Simulation summary

[PET-MAD-S 1.6 (machine-learned potential)] Pb3SSeTe (P3m1), P substituting for Te, 1 in 4: energy of substitution = 1.22 eV
[PET-OMat-S (machine-learned potential)] Cd₄Se₃Te (P3m1, No. 156), Al(Cd) (site 2 of 4), 1 in 16: energy of substitution = -0.06 eV
[PBE+D3] alpha-Si₃N₄ (P31c, No. 159), C(N) (site 4 of 4), 1 in 16 (remark: doubtful: it includes the strain energy of another functional's geometry): energy of substitution = 3.77 eV
[DFT (PBE)] InAlO3 (P63/mmc), Ge substituting for Al, 1 in 6: energy of substitution = 4.88 eV
[DFT (LDA)] ZnMgO₂ (P4̄m2, No. 115), Mn(Zn), 1 in 8 (remark: doubtful): energy of substitution = 1.10 eV
[DFT (r2SCAN)] Ir₃Hf (Pm3̄m, No. 221), Sc(Hf), 1 in 8: energy of substitution = 0.90 eV
[PET-OMat-S (machine-learned potential)] PbSnSSe (Pmm2), Cl substituting for Se, 1 in 8: energy of substitution = -0.54 eV
[DFT (PBE)] GeSe, S(Se) in a sheet, 1 in 18: energy of substitution = -0.05 eV